First-principles data

Calculations on delta-TiH2 in Fm-3m with DFT (PBE) (remark: doubtful: the cell is unstable against strain in DFT) yield an elastic constant C11 of 120.1 GPa, an elastic constant C12 of 150.9 GPa and an elastic constant C44 of -15.66 GPa.

With PET-OMat-S (machine-learned potential), we obtain for TiNbAl2 in R-3m an elastic constant C11 of 157.5 GPa, an elastic constant C12 of 101.3 GPa, an elastic constant C13 of 63.09 GPa, an elastic constant C33 of 237.8 GPa and an elastic constant C44 of 24.36 GPa.

With SevenNet-l3i5 (machine-learned potential), we obtain for cobalt in I4/mmm (remark: doubtful: the cell is unstable against strain in DFT) an elastic constant C11 of 123.2 GPa, an elastic constant C12 of 165.1 GPa, an elastic constant C13 of 136.9 GPa, an elastic constant C33 of 166.4 GPa and an elastic constant C44 of 136.1 GPa.

With DFT (PBEsol), we obtain for Cu2Se in Pn-3m an elastic constant C11 of 61.21 GPa, an elastic constant C12 of 59.54 GPa and an elastic constant C44 of -1.23 GPa.